DFT results

We ran DFT-r2SCAN on Zn2SnO4 (P4122) with substitutional Zr_Zn on 3.12% of Zn sites, 7.7×10²⁰ /cm³ (neutral impurity under periodic boundary conditions, site surrounded by 6 O, site-symmetry group 2, cell held at the undoped r2SCAN lattice, without spin-orbit coupling) (remark: not checked against measurements; another form is close in energy, and other methods may prefer it) and found that its height of the Fermi level above the conduction band bottom in the undoped crystal with the same free-electron density and a uniform neutralising background is 1.388 eV.
When antimony-doped anatase TiO2 (I41/amd), 1.56% Ti-site substitution, 4.6×10²⁰ cm⁻³ (periodic dopants in charge state q = 0, undoped lattice parameters from r2SCAN, w/o SOC) is calculated with DFT-r2SCAN (remark: not checked against measurements), the E_F relative to the CB edge (undoped host, rigid bands, equal number of added electrons) is 0.213 eV and the DOS at the Fermi level in the rigid-band approximation (undoped host, same electron density) is 3.6e+21 per eV per cm³.
When cubic SrTiO3 (Pm-3m) with Y on 3.7% of the Sr sites (6.2×10²⁰ cm⁻³) (periodic array of neutral dopants, at the undoped r2SCAN lattice, no spin-orbit coupling) is calculated with TASK on r2SCAN geometries (remark: not checked against measurements; forms that distort the whole host were lower), the height of the Fermi level above the conduction band bottom in the undoped crystal with the same free-electron density and a uniform neutralising background is 0.103 eV.
We ran LAK on r2SCAN geometries on C-doped BP (F-43m, 6.7×10²⁰ cm⁻³, 1.56% of B sites substituted) (periodic dopants in charge state q = 0, undoped lattice parameters from r2SCAN, w/o SOC) (remark: not checked against measurements) and found that its E_F relative to the CB edge (undoped host, rigid bands, equal number of added electrons) is 0.188 eV and its DOS at the Fermi level in the rigid-band approximation (undoped host, same electron density) is 5.4e+21 per eV per cm³.
When MgZnO2 (Pmc2₁) with 6.25% Mo substitution for Mg (1.3×10²¹ cm⁻³) (ordered alloy, periodic array of neutral dopants, at the undoped r2SCAN lattice, site symmetry 1, no spin-orbit coupling) is calculated with DFT-r2SCAN (remark: not checked against measurements; another form is close in energy, and other methods may prefer it), the height of the Fermi level above the conduction band bottom in the undoped crystal with the same free-electron density and a uniform neutralising background is 1.101 eV.